Simulation summary

orthorhombic thallium indium fluoride (TlInF6) (Pmn21) by r2SCAN meta-GGA → volume 12 Å3/atom
cubic nickel sulfide (NiS) (Fm-3m) by r2SCAN meta-GGA → ΔE_f -0.4 eV per atom; vs expt.: NiS (α): formation enthalpy -82 kJ/mol